According to r2SCAN+rVV10, the SeMoS/SMoSe bilayer of Janus MoSSe in the AbA BcB configuration (stacking written from the bottom layer up, anion sites capitalized) (remark: not checked against measurements) has an interlayer spacing between the facing atomic planes of 3.063 Å, an electrostatic potential step (vacuum above minus below) of -66.1 mV, an interlayer shear mode of rigid layers of 19.2 cm-1, an interlayer breathing mode of rigid layers of 32.7 cm-1, a splitting of the top two valence bands at K of 68 meV and a mean electrostatic potential at the upper layer's atoms minus the lower's of -64.8 mV.
According to optB86b-vdW, a bilayer of GaSe-type In2SSe (Se-In-In-S from the bottom) on InSe in AbbA BccB stacking (stacking sequence read from the bottom up, capital letters denote anions, lattice-matched by strain) (remark: not checked against measurements; sensitive to the choice of valence shells) has an interlayer spacing between the facing atomic planes of 3.030 Å.